trirhenium nonachloride [R-3m, #166], F<sub>Cl</sub> center (site 3 of 3), substituted fraction x = 1/18
functional: r²SCAN+rVV10
unit-cell parameter a: 10.24 angstrom
lattice constant c: 19.94 angstrom
average bond length at the dopant site (2 nearest neighbors): 2.082 angstrom
lattice volume change on a per-atom basis: -1.719 %

L12 NbRu<sub>3</sub>, vanadium substitutional on Nb, substituted fraction x = 1/8
functional: r2SCAN
electronic DOS in a window of about ±0.4 eV centered on the Fermi energy: 1.041 states/eV per atom

Ni2Sn2Sb [P21/m]
functional: PET-OMat-S (machine-learned potential)
volume per atom: 19 A^3/atom

Ca<sub>4</sub>PtBiO [I4mm, #107], neutral Ca<sub>Bi</sub> center, 35 atoms/cell
functional: BEEF-vdW
electronic DOS in a window of about ±0.4 eV centered on the Fermi energy: 0.443 states/eV per atom

Sc2Te3 [P21/m]
functional: PBEsol
formation energy: -1.2 eV/atom

BaMgLaRuO<sub>6</sub> [I-4, #82], Sr<sub>Ba</sub> center, substituted fraction x = 1/4
functional: vdW-DF2
remark: not the ground state
total spin magnetic moment of the cell: 12 Bohr magnetons
largest local magnetic moment (spin contribution): 1.908 Bohr magnetons

IrRh<sub>2</sub>Pt (110) surface [P4/mmm, #123], thickness t = 5.7 Å
functional: LDA
electron work function: 5.4 eV

Ba2V3O9 [P21], Ta substituting for V (site 2 of 3), 1 in 6
functional: r²SCAN+D3(BJ)-ATM
substitution energy E<sub>sub</sub>: -0.6 eV

CuFeSb [R3m, #160]
functional: SevenNet-l3i5 (machine-learned potential)
modulus of rigidity (Hill average): 18.51 GPa
Young's modulus E in the Hill approximation: 52.03 GPa
elastic stiffness constant C<sub>11</sub>: 143.5 GPa
elastic stiffness constant C<sub>12</sub>: 100.3 GPa
elastic stiffness constant C<sub>13</sub>: 56.64 GPa
elastic stiffness constant C<sub>33</sub>: 127.0 GPa

Sr<sub>2</sub>TaNbO<sub>6</sub> [P4/mmm, #123], neutral Nb<sub>Sr</sub> center, 40 atoms per supercell, pure elements as reference
functional: TM
remark: doubtful: it includes the strain energy of another functional's geometry
defect formation enthalpy ΔH<sub>f</sub>: 5.1 eV

Ti<sub>5</sub>GaSi<sub>2</sub> [I4/mcm, #140], neutral V<sub>Ti</sub> center (11-fold site), 32 atoms per supercell, pure elements as reference
functional: r²SCAN+D3(BJ)-ATM
remark: doubtful: it includes the strain energy of another functional's geometry
defect formation enthalpy ΔH<sub>f</sub>: 3.1 eV

Bi<sub>2</sub>Sb<sub>2</sub>S<sub>3</sub>Te<sub>3</sub> [Pm, #6], free-standing 2D crystal, 1L nanosheet
functional: r²SCAN+D3(BJ)+SOC
electron affinity (EA): 4.9 eV

copper indium disulfide, (010)-oriented film, ≈8-Å-thick layer with the outermost S substituted by O, indices in the ordered crystal's lattice basis
functional: PBEsol
avg. NN distance r<sub>NN</sub>: 2.122 angstrom
thickness d from the bottommost to the topmost atom: 5.793 angstrom
nearest-neighbour separation between a substitutional atom and the host film: 1.906 angstrom

V<sub>2</sub>Mo<sub>2</sub>C<sub>3</sub> (001) surface [C2/m, #12], thickness t = 10.2 Å
functional: PET-MAD-S 1.6 (machine-learned potential)
surface energy per unit area: 2.5 J/m2

HfNb2Se6, sheet
functional: WC
electronic DOS in a window of about ±0.4 eV centered on the Fermi energy: 0.520 states/eV per atom

Cd<sub>2</sub>HgSe<sub>2</sub>Te [Cm, #8], neutral Te<sub>Se</sub> center (next to 3 Cd and 1 Hg), 36 atoms per supercell, pure elements as reference
functional: r2SCAN
defect formation enthalpy ΔH<sub>f</sub>: 0.4 eV

HfIrIn [P-62m, #189]
functional: PBEsol
elastic stiffness constant C<sub>33</sub>: 186.6 GPa
elastic stiffness constant C<sub>44</sub>: 92.10 GPa
ν (Hill average): 0.335
polycrystalline longitudinal sound velocity: 4.175 km/s
polycrystalline shear wave velocity: 2.082 km/s
Debye characteristic temperature from elastic data: 264.8 K

ZrCuGa [F-43m, #216]
functional: r2SCAN
unit-cell parameter a: 5.956 angstrom

MoSiGe [I4mm, #107]
functional: HSE06
computed band-gap energy: 0.0 eV

MnRu<sub>7</sub>Si<sub>4</sub> [Cm, #8], dopants on nearby sites
functional: HSE06
remark: doubtful: it includes the strain energy of another functional's geometry
binding energy E<sub>b</sub> of the defect pair (negative for attraction): -0.064 eV

Zr<sub>2</sub>Si<sub>2</sub>TeSe [P4mm, #99]
functional: MS2
electronic DOS in a window of about ±0.4 eV centered on the Fermi energy: 0.185 states/eV per atom

HfZrSe3Te [C2/m], sheet, 2 layers
functional: HSE06+D3
computed band-gap energy: 0.5 eV

elemental ruthenium, Zn<sub>Ru</sub> center, substituted fraction x = 1/36
functional: r2SCAN
unit-cell parameter a: 2.701 angstrom
lattice constant c: 4.273 angstrom
average bond length at the dopant site (12 nearest neighbors): 2.703 angstrom
lattice volume change on a per-atom basis: 0.080 %

FeAl6Si2 [P-62m], Ge substituting for Si, 1 in 6
functional: HSE06
remark: doubtful: it includes the strain energy of another functional's geometry
substitution energy E<sub>sub</sub>: -0.1 eV

PdPtGe [I-4m2, #119]
functional: r2SCAN
electronic DOS in a window of about ±0.2 eV centered on the Fermi energy: 0.271 states/eV per atom
Fermi velocity averaged over the Fermi surface: 10.06 10⁵ m/s

SrIn<sub>2</sub>SnO<sub>6</sub>, (11-20)-oriented film, ≈11-Å-thick layer with the outermost O substituted by S, indices in the ordered crystal's lattice basis
functional: PBEsol
electron affinity (EA): 4.8 eV

Zr2VCN2 [P3m1], neutral C vacancy, 24-atom cell
functional: r2SCAN
remark: doubtful
total spin magnetic moment of the cell: 0.041 Bohr magnetons
largest local magnetic moment (spin contribution): 1.548 Bohr magnetons

CsBi<sub>2</sub>F<sub>7</sub>, (100)-oriented film, thickness t ≈ 7 Å (ordered-cell indices)
functional: LDA
computed band-gap energy: 3.7 eV

AuBiO<sub>2</sub> (001) surface [P2<sub>1</sub>/m, #11], thickness t = 11.8 Å
functional: PBEsol
IP: 4.8 eV

YAlSi [I41md], (110) surface, 5.7 Å film
functional: SOGGA
electronic DOS in a window of about ±0.2 eV centered on the Fermi energy: 0.516 states/eV per atom

MgPt6Al [P4/mmm], neutral Al vacancy, 32-atom cell, from the pure elements
functional: mBEEF
remark: doubtful: it includes the strain energy of another functional's geometry
defect formation enthalpy ΔH<sub>f</sub>: 4.2 eV

VPd<sub>3</sub> (0001) surface [P6<sub>3</sub>/mmc, #194], thickness t = 6.6 Å
functional: PBEsol
electron work function: 5.1 eV